First-principles data

formula  symmetry  system  theory  remark  result
monoclinic As2Se3  P21/c  Hf on As's site, on the 4e site with 3 Se neighbours at a mean 2.42 Å  G0W0@r²SCAN + r²SCAN+rVV10 relaxation energies  spin-orbit coupling matters here, and is left out; less sure for a partly filled d or f shell; not converged with the cell's size; not checked against measurements  (0/+) thermodynamic transition level above the valence band edge 1.46 eV
monoclinic HfO₂  #14  carbon-on-oxygen substitution (C_{O}), energetically preferred configuration in each charge state  HSE06  the supercell may bias an open shell's anisotropy; not checked against measurements  change in defect formation energy at -1.5% volumetric strain under hydrostatic deformation, charge state +1, Fermi level at the VBM 44 meV; change in defect formation energy at +1.5% volumetric strain under hydrostatic deformation, charge state +1, Fermi level at the VBM -48 meV; change in defect formation energy at -2% biaxial strain in the (001) plane for charge state +1, with the Fermi level at the VBM 127 meV; change in defect formation energy at +2% biaxial strain in the (001) plane for charge state +1, with the Fermi level at the VBM -209 meV; ΔEf (q = +1, EF = E_VBM) at -1% strain under uniaxial stress along [100] 14 meV; ΔEf (q = +1, EF = E_VBM) at +1% strain under uniaxial stress along [100] -23 meV
gas-phase reaction Nb(iPr)F4 → NbF4 + iPr  -  -  a collision-limit estimate on ωB97M-V//PBE0-D3(BJ)  not checked against measurements  upper-limit estimate of log10(k∞ / s⁻¹) at T = 200 °C -2.8; upper-limit estimate of log10(k∞ / s⁻¹) at T = 300 °C 1.1; upper-limit estimate of log10(k∞ / s⁻¹) at T = 400 °C 3.8
a shorted capacitor of wurtzite GaN (0001) between N-ended MoN(0001) electrodes  -  8 cation planes thick, NiAs-type MoN strained to fit the film, abrupt single-domain model  PBEsol with a finer k-mesh on r²SCAN+rVV10 geometries  the same calculation in r2SCAN+rVV10 missed its lab check; an electrode reconstructed; carriers spilled into the film in r2SCAN+rVV10, so barriers and fields reflect a pinned band edge, not the interface; includes any change in the interface's bonding  change in electron Schottky barrier height on polarization reversal (P away from minus toward the electrode) -2.15 eV
bixbyite In₂O₃  -  oxygen-hafnium pair (Oᵢ–Hf_{In}), charge +1, C1 symmetry, local vibrational mode: the highest of 2, mainly a stretch of O-O  HSE06 at r²SCAN's lattice  its lab check passed, but had no case like this  ν_harm 1003 1/cm
SiH₂Cl/δ-Ni₂Si(100) (Ni-terminated, axes b < a < c)  -  -  RPBE//rev-vdW-DF2  the same calculation in rev-vdW-DF2 missed its lab check  E_f [SiH₄(g)/HCl(g)/H₂(g) reference] -1.93 eV
In1 P1  -  manganese-on-indium substitution (Mn_{In}), charge state -1, 5 unpaired electrons, free-carrier scattering neglected, defect concentration 1 × 10²⁰ cm⁻³  HSE06 (partly with r²SCAN force constants) + T-matrix and Boltzmann transport  the same calculation in r2SCAN missed its lab check on dopants that give free carriers; the defect's scattering is probably a little low; leaves out scattering by the defect's spin or reorientation; the change in the bonds probably reaches beyond the atoms calculated  mean phonon-defect scattering rate τ⁻¹ at 0.5 THz from the force-constant perturbation VK alone 0.015 ns⁻¹; mean phonon-defect scattering rate τ⁻¹ at 1 THz from the force-constant perturbation VK alone 0.32 ns⁻¹; mean phonon-defect scattering rate τ⁻¹ at 1.5 THz from the force-constant perturbation VK alone 2.7 ns⁻¹; mean phonon-defect scattering rate τ⁻¹ at 2 THz from the force-constant perturbation VK alone 10 ns⁻¹; mean phonon-defect scattering rate τ⁻¹ at 3 THz from the force-constant perturbation VK alone 19 ns⁻¹
antipolar Pbca Hf₀.₅Zr₀.₅O₂ co-doped with 6.25% Y and 6.25% Sc on the cation sublattice and charge-compensated by 3.12% vacancies on the O sublattice  -  no applied stress, one SQS realization with cell contents Hf₁₄Zr₁₄Y₂Sc₂O₆₂  HSE06 on r²SCAN+rVV10 geometries  not checked against measurements; the polar phase is strongly distorted  total energy difference with respect to the polar Pca2_1 polymorph 2.2 meV per formula unit
adsorbate layer of CH₃C on Al₃Ti(110) with Al termination  -  slab cell with a surface area of 1.4 nm²  optB88-vdW//rev-vdW-DF2  not checked against measurements; the surface itself rearranges; at best metastable in rev-vdW-DF2  mean reaction energy per adsorbate for forming the adlayer from CH₄(g) and H₂(g), at 8.6 nm⁻² 2.34 eV
O-precovered Ru(0001) (0.25 ML, hcp sites, 2×2)  -  C atom (bonded to 2 H, C and S) of intact adsorbed BuSH, at a coverage of 0.99/nm²  r²SCAN on r²SCAN+rVV10 geometries  -  ground-state partial charge on C from Bader analysis -0.09 e; Q_Bader of C (final state, incl. core-hole charge) -1.07 e; extra electrons in the adsorbate's Bader volumes with the core hole relative to the ground state (overestimate of charge transfer) 0.57
amorphous oxide with a metal composition of In:Ga:Zn = 1:2:1  -  O atom (bonded to 3 Ga; 3.93 Å from the defect) at interstitial H (charge +1; as a hydroxyl; nearest metals In at 2.5 Å, Ga at 2.5 Å, In at 2.6 Å, Ga at 3.0 Å and Ga at 3.0 Å)  HSE06 on r²SCAN geometries  such values missed their lab check; a learned potential made the glass; includes a lasting rearrangement of the glass  ¹⁷O QCC (C_Q) 6.29 MHz
neutral loss of NH₃ on electron ionization of gaseous NbCl₅(NH₃) (products: NbCl₅⁺ + NH₃ + 2 e⁻)  -  -  r²SCAN-D4//ωB97X-D3(BJ)  not checked against measurements  thermochemical onset at 0 K 11.06 eV